Simulation summary

- pristine RuAl (110) facet, surface Ru atom (bonded to 6 Al and 4 Ru, and to Cl of the adsorbate; 0.1 Å above the adsorbate-free surface's top heavy atom; one of 2 alike) beside reacted BCl3 (split into BCl2 (on Ru) and Cl (on Al and Ru)), coverage = 1.00/nm2: r2SCAN on r2SCAN+rVV10 geometries (remark: other products may be lower) ground-state partial charge on Ru from Bader analysis -1.53 e, Bader charge of Ru with the core hole (hole charge included) -1.40 e
- Ru(0001)-(2×2) with 0.25 ML of O in hcp sites, surface Ru atom (bonded to O and 9 Ru, and to I of the adsorbate; 1.1 Å below the adsorbate-free surface's top heavy atom; one of 3 alike) beside reacted HI (split into I (on Ru) and H (on Ru)), coverage = 0.99/nm2: r2SCAN on r2SCAN+rVV10 geometries (remark: other products may be lower) ground-state partial charge on Ru from Bader analysis 0.25 e, Bader charge of Ru with the core hole (hole charge included) -0.06 e
- TaC (Fm-3m), Ru migration by the interstitial mechanism: r²SCAN QTAIM charge of Ru in the ground-state configuration -0.05 e, local magnetic moment on Ru in the most stable configuration 0.0 Bohr magnetons, ground-state relaxation volume 24.4 Å³, closest Ru-C contact in the lowest-energy structure 1.99 angstrom, closest Ru-Ta contact in the lowest-energy structure 2.20 angstrom